DFT results

bare GaAs(110), surface Ga atom (bonded to 3 As, and to O of the adsorbate; 0.3 Å below the adsorbate-free surface's top heavy atom) beside the adsorbed product of the step MeOH → OMe* + H* (MeOH dissociates at a bond to H), coverage 0.74 per nm² | r2SCAN ΔSCF on r2SCAN+rVV10 geometries (remark: its lab check passed, but had no case like this; the product may have lower forms) | core-level Ga 2p3/2 binding-energy shift (relative to the substrate's own line) -0.21 eV | initial-state part of the Ga 2p3/2 shift (relative to the substrate's own line) -0.69 eV | final-state (screening) part of the Ga 2p3/2 shift (relative to the substrate's own line) 0.48 eV
hydroxylated β-Ga2O3(010), with 5.8 terminal OH and 5.8 bridging OH per nm², surface Ga atom (bonded to 5 O; 1.6 Å below the adsorbate-free surface's top heavy atom) beside the adsorbed product of the step O-H* + Si2Cl6 → O-Si(SiCl3)Cl2* + HCl (SiCl3 = trichlorosilyl), coverage 0.73 per nm² | r2SCAN ΔSCF on r2SCAN+rVV10 geometries (remark: its lab check passed, but had no case like this; the product may have lower forms) | core-level Ga 2p3/2 binding-energy shift (relative to the substrate's own line) 0.33 eV | initial-state part of the Ga 2p3/2 shift (relative to the substrate's own line) 0.24 eV | final-state (screening) part of the Ga 2p3/2 shift (relative to the substrate's own line) 0.09 eV